{"compound": "In3Ga3Se4Te2", "system": "sheet", "method": "DFT-PBE", "E_vac − E_CBM [eV]": 4.30}
{"compound": "InS", "system": "sheet", "method": "PBEsol+D3(BJ)+SOC", "E_vac − E_CBM [eV]": 3.76}